Calculations on amorphous Sn55Ga22In12Si11 oxide with DFT-r2SCAN (remark: a learned potential made the glass) yield a static dielectric constant of 12.9. Calculations on amorphous As37Se46Te17 with DFT-r2SCAN (remark: a learned potential made the glass) yield a static dielectric constant of 12.9. Calculations on amorphous Si0.86Ca0.14O0.589N0.847 with DFT-r2SCAN (remark: a learned potential made the glass) yield a static dielectric constant of 8.15. With DFT-r2SCAN, we obtain for amorphous Y0.48Zr0.23Al0.16Hf0.13O0.929N0.5 (remark: a learned potential made the glass) a static dielectric constant of 21.2. With DFT-r2SCAN, we obtain for amorphous 68HfO2-32BaO (mol%) (remark: a learned potential made the glass) a static dielectric constant of 16.9. With DFT-r2SCAN, we obtain for amorphous Hf58Sr23Si19 oxide (remark: a learned potential made the glass) a static dielectric constant of 14.1. Calculations on amorphous Ge16Se84 with DFT-r2SCAN (remark: a learned potential made the glass) yield a static dielectric constant of 8.01. With DFT-r2SCAN, we obtain for amorphous Si29S71 (remark: a learned potential made the glass) a static dielectric constant of 4.41. With DFT-r2SCAN, we obtain for amorphous 74.6HfO2-13Al2O3-12.4MgO (mol%) (remark: a learned potential made the glass) a static dielectric constant of 17.9. Calculations on amorphous 40.8Ga2O3-47.9SnO2-11.3ZnO (mol%) with DFT-r2SCAN (remark: a learned potential made the glass) yield a static dielectric constant of 12.6. Calculations on amorphous Al90Si10 oxynitride with 27% N with DFT-r2SCAN (remark: a learned potential made the glass) yield a static dielectric constant of 8.71. Calculations on amorphous Ge45Se39Te16 with DFT-r2SCAN (remark: a learned potential made the glass) yield a static dielectric constant of 21.8.